Calculated properties

KTi2N3 in Cmc21, no. 36 by r2SCAN => computed Eg (direct) 1.88 eV
IrAsTe in P213, no. 198 by r2SCAN => ion-clamped dielectric constant (r²SCAN) 16.89
AsP3S6 (010) surface in P-1, no. 2 by HSE06, as a correction to r²SCAN+rVV10 => HSE06-calculated ionization energy (IE) 6.32 eV, depth of the HSE06 conduction band minimum below the vacuum level 3.60 eV
Na2CuSbSe4 in I-42m, no. 121 by r²SCAN+rVV10 => E_f -0.55 eV atom⁻¹
BaB2S in P4/nmm, no. 129 by r²SCAN+rVV10, for its lowest face => specific surface energy 0.31 J m⁻², ionization potential of the surface 4.46 eV
wurtzite SiC (10-10) surface, slab: large by the study of adsorption in HSE06+D4 (starting from r²SCAN's structures) => ΔE_ads of H (HSE06-D4) -1.01 eV
Ba2HfTi4O7N2 in I4/mmm by r2SCAN => computed band gap Eg 0.00 eV
InAsO4 in P2/c, no. 13 by r²SCAN+rVV10 => calculated density 6.59 g/cm³, energy above the lowest-energy combination of other phases 64 meV atom⁻¹, cohesive energy Ec 4.46 eV atom⁻¹
Rb7Sc6O12 (0001) surface in P-62m, no. 189 by r²SCAN+rVV10 => surface energy per unit area 0.20 J m⁻²
KNaTiGeO5 in Cmme, no. 67 by derived from HSE06, and from the study of self-trapping (r²SCAN, with the carrier's self-interaction removed), with any spin-orbit correction => computed self-trapped electron level above the VBM (any SOC correction included in the gap) 2.77 eV
Li7ScHf2N6 in P-31m, no. 162, neutral nitrogen monovacancy (V_N) by r2SCAN => vacancy-induced change in total magnetic moment 0.00 μB
NaY2I2Cl in I4/mmm by r²SCAN+rVV10 => net spin moment 0.00 μB per atom
SrCa(O2)(OH)2 in P-1 by r2SCAN => mean atomic volume 12.5 Å³/atom
HgPaF7 in P21/m, no. 11 by r²SCAN+rVV10 => calculated density 7.73 g/cm³, energy above the lowest-energy combination of other phases -19 meV atom⁻¹, cohesive energy Ec 4.77 eV atom⁻¹
TaO2F in Imma by r²SCAN+rVV10 => net spin moment 0.00 μB per atom
LiBe2BO4 in Pmn21, no. 31 by HSE06 => E_f -2.67 eV atom⁻¹
rutile (TiO2), (100) facet by the study of adsorption in HSE06+D4 (starting from r²SCAN's structures) => ΔE_ads(NH3) at the HSE06-D4 level -1.28 eV
Ti2Co3Si in P63/mmc by r2SCAN (remark: the magnetic order is undecided) => net spin moment 0.02 μB per atom
Hf7N (11-22) surface in P63/mmc, no. 194 by r2SCAN => surface energy per unit area 2.12 J m⁻²
TiSnF6 in Fm-3m, no. 225 by G₀W₀@r²SCAN (with r²SCAN's spin-orbit coupling added) => computed lowest direct G₀W₀ quasiparticle gap including SOC 5.66 eV, lowest direct bandgap relative to the fundamental bandgap (one-shot GW with spin-orbit interaction) 0.00 eV
AlTi15O32 in Cmmm by r²SCAN+U => E_f -3.24 eV atom⁻¹
Ru2ZrAl in P4/mmm, no. 123 by r2SCAN => mean atomic volume 15.3 Å³/atom
MgGaAlSnN4 in I-4, no. 82, hydrogen interstitial defect (H_i) by r2SCAN (remark: may include the filling of a band) => binding energy (BE) of one additional H atom -1.86 eV
CsRh4Ge3 in P4/nmm, no. 129 by r²SCAN+rVV10 => net spin moment 0.00 μB per atom